Task: estimate the r2SCAN ΔSCF on r2SCAN+rVV10 geometries result for a Cl atom (bonded to 3 Ru of the surface; one of 2 alike) of reacted SOCl2 (split into OS (on Ru) and 2 × Cl (on Ru)) on bare Ru(0001) (coverage 0.99 per nm²) (remark: other products may be lower).
Answer: core-level Cl 2p3/2 binding energy (from the Fermi level, calibrated to one measured line) 198.81 eV

Q: What does RPBE//rev-vdW-DF2 give for splitting of chemisorbed SiH2Br into adsorbed SiHBr and a hydrogen adatom on Si-terminated TaSi2(10-12) (remark: further bonds break past the saddle)?
A: The activation barrier from the adsorbed reactant is 0.05 eV.

Task: estimate the DD-r2SCAN result for substitutional N on the O site (N_O) in cuprite (Cu2O) (lowest formation energy configuration for each q) (remark: not checked against measurements).
Answer: relaxation volume (charge 0) -1.4 Å³

Q: What does LAK on r2SCAN geometries give for a Ga atom (bonded to 4 O; 3.21 Å from the defect) at an O vacancy holding one H (charge +1; as H on metal; the missing O was bonded to 1 In, 1 Ga and 2 Zn; nearest metals Zn at 2.0 Å, Zn at 2.0 Å, In at 2.5 Å, Ga at 2.9 Å and Ga at 3.2 Å) in amorphous multicomponent oxide with In, Ga and Zn cations in a mole ratio of 3:1:2 (remark: such values missed their lab check; a learned potential made the glass)?
A: The quadrupole coupling C_Q of ⁷¹Ga is 11.0 MHz.